DFT results

Ge₈SiSn₃ (space group No. 25), v_Sn⁰ defect (next to 2 Si and 2 Sn), relative to the pure elements, supercell of 24 atoms / PET-OMAD-S (machine-learned potential) / energy of formation 1.5 eV